First-principles data

With r2SCAN, we obtain for the (100) surface of B2 ScRh [Pm-3m] (ending in half a plane of Rh over Sc) a tensile surface stress τ averaged over in-plane directions of 0.5 N/m.
Calculations on O at the Te position (OTe) in Nb3Sb2Te5 [I-43m] (on the 12d position, fractional coordinates 0.25, 0.5, 0) with HSE06 yield a (+/0) donor level above the valence band of 0.41 eV, a (+/0) donor level below the conduction band of 0.84 eV, a (0/−) acceptor level above the valence band of 0.77 eV, a (0/−) acceptor level below the conduction band of 0.48 eV, a (−/2−) double acceptor level above the valence band of 1.20 eV and a (−/2−) double acceptor level below the conduction band of 0.05 eV.